Simulation summary

TiAs (titanium monoarsenide) (Fm-3m)
functional: PBE
ρ_calc: 5.820 g cm⁻³
average nearest-neighbor distance ⟨d_NN⟩: 2.597 Å
unit-cell edge length a: 5.194 Å
mean As-site bond distance (CN = 6): 2.597 Å

CaPbTi₂O₆ (I-42m)
functional: PBE
ρ_calc: 6.094 g cm⁻³
average nearest-neighbor distance ⟨d_NN⟩: 2.090 Å
unit-cell edge length a: 5.496 Å
unit-cell edge length c: 7.921 Å
mean Ca-site bond distance (CN = 12): 2.770 Å

CdZnSe2 (R-3m)
functional: PBEsol
ρ_calc: 6.885 g cm⁻³
average nearest-neighbor distance ⟨d_NN⟩: 2.690 Å
unit-cell edge length a: 3.842 Å
unit-cell edge length c: 19.00 Å
mean Cd-site bond distance (CN = 6): 2.802 Å

rock salt mercury(II) sulfide (Fm-3m)
functional: PBEsol
ρ_calc: 9.470 g cm⁻³
average nearest-neighbor distance ⟨d_NN⟩: 2.732 Å
unit-cell edge length a: 5.465 Å
mean Hg-site bond distance (CN = 6): 2.732 Å
experimental value: HgS (phase not stated): density = 8.09 g/cm³

AgSn₈Sb (C222)
functional: PBEsol
ρ_calc: 7.343 g cm⁻³
average nearest-neighbor distance ⟨d_NN⟩: 2.915 Å
unit-cell edge length a: 6.494 Å
lattice constant b: 12.36 Å
unit-cell edge length c: 6.646 Å
mean Ag-site bond distance (CN = 8): 2.896 Å

Na₄GeCS₆ (Cm)
functional: PBE
ρ_calc: 2.090 g cm⁻³
average nearest-neighbor distance ⟨d_NN⟩: 2.237 Å
unit-cell edge length a: 6.677 Å
lattice constant b: 11.41 Å
unit-cell edge length c: 7.697 Å
β (conventional cell): 91.58 deg

Ta₅C₂N₃ (R-3m)
functional: PBE
ρ_calc: 14.65 g cm⁻³
average nearest-neighbor distance ⟨d_NN⟩: 2.202 Å
unit-cell edge length a: 3.130 Å
unit-cell edge length c: 38.89 Å
mean Ta-site bond distance (CN = 6): 2.225 Å

WSbBr (P-6m2)
functional: PBE+D3(BJ)
ρ_calc: 9.952 g cm⁻³
average nearest-neighbor distance ⟨d_NN⟩: 2.737 Å
unit-cell edge length a: 3.197 Å
unit-cell edge length c: 14.53 Å
mean Sb-site bond distance (CN = 3): 2.806 Å